Simulation summary

Task: estimate the B3LYP result for orthorhombic BaI2 (Pnma).
Answer: calculated smallest valence-to-conduction band separation at the same k-point 5.04 eV